Compound, Space group, System, Theory, Remark, Result
In3Pt2, "P-3m1, #164", -, HISS, -, density of states within about 0.4 eV of the Fermi level 0.199 states/eV per atom
BGa2Ru2Y, "P4/mmm, #123", "neutral B-on-Ga antisite, 24-atom simulation cell", HSE06, -, density of states within about 0.4 eV of the Fermi level 0.247 states/eV per atom
CoNi6Ge4, P3m1, "neutral Ge vacancy (next to 10 Ni), 33-atom cell", PBEsol, -, density of states within about 0.4 eV of the Fermi level 0.736 states/eV per atom
In3La9N2, "P-3m1, #164", "Pb atom occupying an In lattice site (site 2 of 2), sublattice concentration 1/6", r²SCAN, -, density of states within about 0.4 eV of the Fermi level 0.835 states/eV per atom
Au2CuZn4, "R-3m, #166", "neutral Cu-on-Zn antisite (13-fold site), 28-atom simulation cell", HISS, doubtful, density of states within about 0.4 eV of the Fermi level 0.192 states/eV per atom
ordered In0.5Al1.5NP, "P3m1, #156", "Ga atom occupying an Al lattice site (site 2 of 3), sublattice concentration 1/12", TM, -, density of states within about 0.4 eV of the Fermi level 0.114 states/eV per atom
Mn2AuS4, Fd-3m, "Bi substituting for Au, 1 in 4", PBEsol, -, density of states within about 0.4 eV of the Fermi level 0.622 states/eV per atom; spin polarisation near the Fermi level -64.00 %; net spin moment of the cell 18.02 μB; largest spin moment on one atom 2.247 μB
La3AgAl3Ge2, P31m, "neutral Ge vacancy, 27-atom cell", HSE03, -, density of states within about 0.4 eV of the Fermi level 0.421 states/eV per atom
ordered PdTeSe0.5S0.5, -, "Cl atom occupying a Se lattice site in a sheet, sublattice concentration 1/4", r²SCAN, -, density of states within about 0.4 eV of the Fermi level 0.416 states/eV per atom
Mg5Sr, "P6/mmm, #191", -, LDA, -, density of states within about 0.4 eV of the Fermi level 0.542 states/eV per atom
Al9BaPd2, "P6/mmm, #191", -, r²SCAN, -, density of states within about 0.4 eV of the Fermi level 0.331 states/eV per atom
Se10Sn4Ta, "P-3m1, #164", "Te atom occupying a Se lattice site (site 2 of 5), sublattice concentration 1/30", LDA, doubtful, density of states within about 0.4 eV of the Fermi level 0.228 states/eV per atom
Ge4La3Pd2Pt2, "Immm, #71", "neutral Pt-on-Ge antisite (3-fold site), 33-atom simulation cell", r2SCAN+SOC, -, density of states within about 0.4 eV of the Fermi level 0.608 states/eV per atom
CuIr5MoW5, "Pm, #6", "Re atom occupying a W lattice site (site 5 of 5), sublattice concentration 1/10", HSE06, -, density of states within about 0.4 eV of the Fermi level 0.430 states/eV per atom
CsCl-type AlPd, -, -, rev-vdW-DF2, -, density of states within about 0.4 eV of the Fermi level 0.336 states/eV per atom
Ca2Cu4GeAs3, C222, "Sb substituting for As (4-fold site), 1 in 9", r2SCAN+SOC, -, density of states within about 0.4 eV of the Fermi level 0.263 states/eV per atom